{"formula": "KPo4Te3", "sg": "R-3m", "xc": "r2SCAN, from the optical spectrum", "ω_p,intra [eV]": 1.91}